First-principles data

When a CsO(013)/hexagonal MoTe$_2$(0001) junction, coincidence cell 2 is calculated with r2SCAN+rVV10 with HSE06 band edges, the valence offset (film less substrate) is 0.282 eV and the conduction offset (film less substrate) is 2.30 eV.